First-principles data

Crystal; Symmetry; System; Theory; Surface formation energy [J m⁻²]
monoclinic ordered Sc0.5Al0.5N; Cm; (010) surface plane, thickness t = 5.1 Å; r²SCAN; 1.89